Calculated properties

At the GGA-PBE level, a Pb_In center in InFe4Ti2As (R-3m, No. 166) (1 in 4) shows a net spin magnetization integrated over the cell of 1.012 μB and a maximum atom-resolved spin moment of 0.153 μB.